Calculated properties

* amorphous In-Ga oxide (In:Ga = 2:1), O atom (bonded to 4 In; 3.07 Å from the defect) at interstitial H (charge -1; as H on metal; nearest metals In at 2.0 Å, In at 2.0 Å, Ga at 3.0 Å, Ga at 3.2 Å and In at 3.5 Å): r2SCAN (remark: such values missed their lab check; a learned potential made the glass; usually not the lowest form at this charge; includes a lasting rearrangement of the glass) oxygen-17 quadrupolar coupling C_Q 1.98 MHz, η_Q 0.49
* La interstitial in a-WO₃, in charge state +3, E_F = (E_VBM + E_CBM)/2, averaged over the most favourable site per cell: r2SCAN (remark: not checked against measurements; a learned potential made the glass; the glass settled further in some cells) E_sol vs. bulk La -11.32 eV, solution energy relative to an isolated La atom -15.25 eV
* dissociation of adsorbed CH₃OH into CH₂OH* and H* on Ir(211) bearing 1.6 hexafluoroacetylacetonate per nm², 1.82 nm² cell, hfac: hexafluoroacetylacetonate: rev-vdW-DF2 (remark: this method missed its lab check on clean surfaces' barriers; the clean surface's cell may differ in width) change in apparent activation energy relative to the clean surface, both measured from the gas phase -0.51 eV
* an O vacancy in amorphous In-Ga-Zn oxide (In:Ga:Zn = 2:1:1), mean over samples: HISS + transition-state theory with r2SCAN prefactors (remark: a learned potential made the glass; not checked against measurements) log10 of the defect diffusion coefficient in cm²/s at 100 °C, with the Fermi level at the CBM and trapping at charge 0 -21.9, log10 of the defect diffusion coefficient in cm²/s at 200 °C, with the Fermi level at the CBM and trapping at charge 0 -17.5